Formula; System; Theory; Remark; Binding energy (positive if bound) relative to 2 separate atoms of interstitial F 5.5 Å into the amorphous HfO2 (Fermi level at the VBM of amorphous InGaZnO4) [eV]; Binding energy (positive if bound) relative to 2 separate atoms of interstitial F 5.5 Å into the amorphous HfO2 (Fermi level at mid-gap of amorphous InGaZnO4) [eV]; Binding energy (positive if bound) relative to 2 separate atoms of interstitial F 5.5 Å into the amorphous HfO2 (Fermi level at the CBM of amorphous InGaZnO4) [eV]
complex of one oxygen vacancy and 2 fluorine atoms near the a-HfO2/a-InGaZnO4 interface; at a depth of 0.0 Å in amorphous HfO2 from interface 1; HSE06 hybrid DFT; "one site in one model; includes a wider rearrangement of the stack; a lower structure may be missing; not checked against measurements"; -3.30; -0.68; 0.62